When the band of the Si-O stretch of OH bonded to Si (2 modes per cell) at the reacting site before the step O-Ru(C5H5)* + H2O → O-Ru(OH)* + CpH (earlier: RuCp2 binds at O-H and loses Cp as CpH) on hydroxylated α-cristobalite SiO₂(101) (single silanols, 4.9 OH/nm²) (lateral cell size 1.6 nm²) is calculated with PBEsol (remark: not checked against measurements), the IR intensity per cell with the field normal to the surface is 96 km/mol.